Simulation summary

At the GGA-PBEsol level, C40 CrSi₂ (biaxially strained by +0.75% in the (0001) plane) shows a ΔE vs. the undeformed cell of 1.773 meV/atom and an avg. in-plane stress (+ = tension) of 3.244 GPa.

At the HSE06 level, Ca₈Co (Fm3̄m, cubic) (ε_[110] = +0.75%, uniaxial) shows a ΔE vs. the undeformed cell of 0.222 meV/atom and an applied uniaxial stress (σ > 0 for tension) of 0.221 GPa.

According to SevenNet-l3i5 (machine-learned potential), WCr2PtC (P4/mmm) (+1% biaxial strain in the (001) plane, other dimensions held) has a ΔE vs. the undeformed cell of 4.283 meV/atom and an avg. in-plane stress (+ = tension) of 5.371 GPa.

According to MACE-MPA-0 (machine-learned potential), Sr2Ga2Bi (Cmmm) (+2% biaxial strain in the (001) plane) has a ΔE vs. the undeformed cell of 4.240 meV/atom and an avg. in-plane stress (+ = tension) of 1.049 GPa.

According to SevenNet-l3i5 (machine-learned potential), Mg₂Hg₄SSe₅ (P3m1, trigonal) (biaxially strained by -2% in the (0001) plane) has a ΔE vs. the undeformed cell of 5.438 meV/atom and an avg. in-plane stress (+ = tension) of -1.524 GPa.

At the PET-OMAD-S (machine-learned potential) level, NbNi₂Al₈ (Immm, orthorhombic) (biaxially strained by +4.5% in the (100) plane) shows a ΔE vs. the undeformed cell of 29.67 meV/atom and an avg. in-plane stress (+ = tension) of 6.617 GPa.

At the EAM (force field) level, Fe₅Co₂Ni₅ (C2/m, monoclinic) (+1.12% shear deformation between [010] and [001]) shows a ΔE vs. the undeformed cell of 0.446 meV/atom and a shearing stress of 1.131 GPa.

At the rigid-ion Morse (force field) level, Al₄ZrTi₂O₁₂ (R3̄, rhombohedral) (ε_[112̄0] = +1.5%, uniaxial) shows a ΔE vs. the undeformed cell of 2.063 meV/atom and an applied uniaxial stress (σ > 0 for tension) of 4.527 GPa.

According to GGA-PBEsol, scheelite-type RbReO₄ (+3% (100) biaxial strain, out-of-plane dimension fixed) has a ΔE vs. the undeformed cell of 4.083 meV/atom and an avg. in-plane stress (+ = tension) of 1.061 GPa.

According to r²SCAN, Pb4SnSe3Te2 (I4mm) (+2% biaxial strain in the (001) plane, other dimensions held) has a ΔE vs. the undeformed cell of 9.071 meV/atom and an avg. in-plane stress (+ = tension) of 2.202 GPa.

At the PET-MAD-S 1.6 (machine-learned potential) level, PbZrO₃ (Amm2, orthorhombic) (+1.5% shear deformation between [100] and [010]) shows a ΔE vs. the undeformed cell of 0.744 meV/atom and a shearing stress of 1.076 GPa.

At the r²SCAN level, Ga₆AlAs₆Sb (R3m, rhombohedral) (biaxially strained by -3% in the (112̄0) plane) shows a ΔE vs. the undeformed cell of 21.54 meV/atom and an avg. in-plane stress (+ = tension) of -4.915 GPa.

According to r2SCAN+D3(BJ)-ATM, Cu3N (Pm-3m) (+1.6% biaxial strain in the (110) plane) has a ΔE vs. the undeformed cell of 3.708 meV/atom and an avg. in-plane stress (+ = tension) of 2.722 GPa.

At the PET-MAD-S 1.6 (machine-learned potential) level, Mg₂TiSiN₄ (Pmn2₁, orthorhombic) (biaxially strained by +1.5% in the (001) plane) shows a ΔE vs. the undeformed cell of 4.251 meV/atom and an avg. in-plane stress (+ = tension) of 3.865 GPa.

At the MACE-MPA-0 (machine-learned potential) level, monoclinic BaBiO₃ (C2/m, monoclinic) (ε_[001] = +3%, uniaxial) shows a ΔE vs. the undeformed cell of 6.350 meV/atom and an applied uniaxial stress (σ > 0 for tension) of 4.046 GPa.

At the MACE-MPA-0 (machine-learned potential) level, YWAs₃ (P2₁/m, monoclinic) (biaxially strained by -1.5% in the (001) plane) shows a ΔE vs. the undeformed cell of 1.112 meV/atom and an avg. in-plane stress (+ = tension) of -0.382 GPa.

According to PET-MAD-S 1.6 (machine-learned potential), Ba₃SrNb₂O₉ (P3̄m1, trigonal) (+4.5% shear deformation between [0001] and [112̄0]) has a ΔE vs. the undeformed cell of 5.663 meV/atom and a shearing stress of 2.610 GPa.

At the r²SCAN level, ordered Zr₀.₇₅Hf₀.₂₅O₂ (Pmm2, orthorhombic) (+1.5% shear deformation between [100] and [010]) shows a ΔE vs. the undeformed cell of 1.406 meV/atom and a shearing stress of 2.659 GPa.

According to r²SCAN, NbTe4 (P4/mcc) (+0.75% uniaxial strain along [001]) has a ΔE vs. the undeformed cell of 0.445 meV/atom and an applied uniaxial stress (σ > 0 for tension) of 0.687 GPa.

According to PET-OMat-S (machine-learned potential), Cu₂Al₉ (P2₁/c, monoclinic) (+4.5% shear deformation between [010] and [100]) has a ΔE vs. the undeformed cell of 2.957 meV/atom and a shearing stress of 1.298 GPa.

According to GGA-PBEsol, SrAl2O4 (P21) (-0.5% biaxial strain in the (100) plane) has a ΔE vs. the undeformed cell of 0.335 meV/atom and an avg. in-plane stress (+ = tension) of -0.602 GPa.

At the PET-MAD-S 1.6 (machine-learned potential) level, beta-FeSi₂ (biaxially strained by +3% in the (100) plane) shows a ΔE vs. the undeformed cell of 25.42 meV/atom and an avg. in-plane stress (+ = tension) of 10.96 GPa.

According to GGA-PBEsol, CrCu2ZnN (P4/mmm) (-4.5% biaxial strain in the (001) plane) has a ΔE vs. the undeformed cell of 48.74 meV/atom and an avg. in-plane stress (+ = tension) of -17.09 GPa.

According to r²SCAN, tetragonal SrTiO₃ (biaxially strained by -0.75% in the (110) plane) has a ΔE vs. the undeformed cell of 1.887 meV/atom and an avg. in-plane stress (+ = tension) of -3.020 GPa.